DFT results

Crystal; Symmetry; Functional; Result
InScO3; Pmn21; GW (G₀W₀@r2SCAN); calculated band-gap energy 3.80 eV
Ga2AuAgSe4; C2; r²SCAN; volume per atom 24.7 A^3/atom